First-principles data

AlSb (F-43m), elements: Al and Sb by r2SCAN+rVV10 -> ΔE for the lowest-energy Al↔Sb site swap 2.64 eV